Computed values

## ScSbO4 (Cmmm)
PBEsol results
speed of sound (shear waves, polycrystal): 4.151 km/s
ΘD (elastic): 604.1 K